Formula	Space group	System	measured	Theory	Result
CaCu2O3	Pmmn	+1.5% uniaxial strain along [100]	-	HSE06	DOS within ~0.4 eV of EF 0.202 states/eV per atom; E(ε) − E(0) 1.360 meV atom⁻¹; uniaxial normal stress (compression negative) 2.373 GPa
TiRh4ZnCdAl	P4mm	-	-	r²SCAN	DOS within ~0.4 eV of EF 0.260 states/eV per atom
CrPt3	I4/mmm	magnetic moments in a 90° spiral	CrPt3 (Pm-3m): ordered moment = 2.22 μB (for Cr, 300 K, ordered alloy)	AM05	DOS within ~0.4 eV of EF 1.097 states/eV per atom; maximum spin magnetic moment on a single atom 2.258 Bohr magnetons; total energy with respect to the solution started from parallel spins -36.13 meV per Cr atom
Sc2In2Al3As7	Cm	-	-	PBEsol	DOS within ~0.4 eV of EF 0.335 states/eV per atom